{"compound": "ReMo", "space_group": "No. 166", "system": "neutral Re-on-Mo antisite defect, Mo-rich limit, 32-atom supercell", "method": "DFT (PBE)", "formation energy [eV]": -0.8}
{"compound": "GeSi2N4", "space_group": "Pm", "system": "neutral N vacancy (site 1 of 8), 28-atom cell, from the pure elements", "method": "SCAN", "remark": "doubtful: it includes the strain energy of another functional's geometry", "formation energy [eV]": 5.7}
{"compound": "D0c AlPt3", "system": "neutral vacancy on the Pt sublattice (site 1 of 2), Pt-rich limit, 32-atom supercell", "method": "DFT-LDA", "remark": "doubtful: it includes the strain energy of another functional's geometry", "formation energy [eV]": 2.4}
{"compound": "ordered Ga0.5Al0.5P", "space_group": "No. 156", "system": "neutral vacancy on the Ga sublattice, 36-atom simulation cell, with respect to the elemental phases", "method": "SevenNet-0 (machine-learned potential)", "formation energy [eV]": 2.9}
{"compound": "ordered Sn0.5Ge1.5SiN4", "space_group": "No. 6", "system": "neutral Sn-on-Ge antisite defect (site 3 of 3), 28-atom simulation cell, with respect to the elemental phases", "method": "DFT (PBEsol)", "formation energy [eV]": 1.4}
{"compound": "Cu (copper)", "system": "neutral O interstitial, 27-atom simulation cell, with respect to the elemental phases", "method": "DFT (PBE)", "formation energy [eV]": 0.3}
{"compound": "MgSiO3 (magnesium metasilicate)", "space_group": "No. 161", "system": "neutral vacancy on the Si sublattice, 40-atom simulation cell, with respect to the elemental phases", "method": "PET-OMat-S (machine-learned potential)", "formation energy [eV]": 12.2}
{"compound": "ordered AlSe0.75S0.25", "space_group": "No. 156", "system": "neutral vacancy on the Se sublattice (site 1 of 3), 32-atom simulation cell, with respect to the elemental phases", "method": "SevenNet-l3i5 (machine-learned potential)", "remark": "doubtful: it includes the strain energy of another functional's geometry", "formation energy [eV]": 2.9}
{"compound": "ordered W0.5Mo0.5S0.5Se1.5", "space_group": "No. 156", "system": "neutral vacancy on the Se sublattice (site 2 of 3), 24-atom simulation cell, with respect to the elemental phases", "method": "vdW-DF", "remark": "doubtful: it includes the strain energy of another functional's geometry", "formation energy [eV]": 2.0}
{"compound": "Nb5Se4", "space_group": "I4/m", "system": "neutral Nb interstitial, 27-atom cell, Se-rich", "method": "DFT (PBEsol)", "formation energy [eV]": 4.1}
{"compound": "Hf3Si2", "space_group": "P4/mbm", "system": "neutral Si vacancy, 30-atom cell, Hf-rich", "method": "DFT (PBEsol)", "formation energy [eV]": 1.5}
{"compound": "MoTiLa2N4", "space_group": "No. 187", "system": "neutral vacancy on the Mo sublattice, 32-atom simulation cell, with respect to the elemental phases", "method": "DFT (PBEsol)", "formation energy [eV]": 5.4}
{"compound": "ZnMnTe2", "space_group": "No. 160", "system": "neutral Te-on-Mn antisite defect, 28-atom simulation cell, with respect to the elemental phases", "method": "MACE-MPA-0 (machine-learned potential)", "remark": "not the ground state", "formation energy [eV]": 1.1}
{"compound": "PbSnSe2", "space_group": "No. 123", "system": "neutral vacancy on the Se sublattice (next to 2 Pb and 4 Sn), 32-atom simulation cell, with respect to the elemental phases", "method": "MACE-MPA-0 (machine-learned potential)", "formation energy [eV]": 2.0}
{"compound": "Al6Tl6Mg17", "space_group": "No. 5", "system": "neutral vacancy on the Mg sublattice (site 7 of 9), 29-atom simulation cell, with respect to the elemental phases", "method": "DFT-LDA", "formation energy [eV]": 0.2}
{"compound": "PbNi4CaSi2", "space_group": "No. 187", "system": "neutral Si-on-Pb antisite defect, 32-atom simulation cell, with respect to the elemental phases", "method": "DFT (PBE)", "remark": "doubtful: it includes the strain energy of another functional's geometry", "formation energy [eV]": -0.5}
{"compound": "AuLa4LiO8", "space_group": "No. 65", "system": "neutral vacancy on the La sublattice (site 2 of 2), 28-atom simulation cell, with respect to the elemental phases", "method": "MACE-MPA-0 (machine-learned potential)", "formation energy [eV]": 11.9}
{"compound": "Ga3InAl2N3P3", "space_group": "No. 157", "system": "neutral Ga-on-Al antisite defect, 36-atom simulation cell, with respect to the elemental phases", "method": "SCAN", "remark": "doubtful: it includes the strain energy of another functional's geometry", "formation energy [eV]": 1.6}
{"compound": "Ni2PdHfGe2", "space_group": "No. 99", "system": "neutral Ni-on-Ge antisite defect (next to 4 Hf, 4 Ni and 1 Pd), 24-atom simulation cell, with respect to the elemental phases", "method": "DFT (PBEsol)", "formation energy [eV]": 0.7}
{"compound": "MoNb2TiN4", "space_group": "No. 156", "system": "neutral Nb-on-Mo antisite defect, 32-atom simulation cell, with respect to the elemental phases", "method": "DFT (r2SCAN)", "formation energy [eV]": -1.8}
{"compound": "MgGeO3 (magnesium metagermanate)", "space_group": "No. 12", "system": "neutral vacancy on the O sublattice (next to 1 Ge and 2 Mg), 30-atom simulation cell, with respect to the elemental phases", "method": "PBE+D3(BJ)", "remark": "doubtful: it includes the strain energy of another functional's geometry", "formation energy [eV]": 3.8}
{"compound": "NbVC2", "space_group": "No. 187", "system": "neutral vacancy on the vanadium sublattice, 36-atom simulation cell, with respect to the elemental phases", "method": "DFT (r2SCAN)", "remark": "doubtful: it includes the strain energy of another functional's geometry", "formation energy [eV]": 4.9}
{"compound": "ZrN (zirconium mononitride)", "space_group": "No. 194", "system": "neutral vacancy on the Zr sublattice, N-rich limit, 36-atom supercell", "method": "PET-OMat-S (machine-learned potential)", "formation energy [eV]": 0.5}
{"compound": "Ga2AlAs3", "space_group": "P3m1", "system": "neutral Al-on-As antisite (next to 4 Ga), 24-atom cell, from the pure elements", "method": "MACE-MPA-0+D3(BJ) (machine-learned potential)", "formation energy [eV]": 1.8}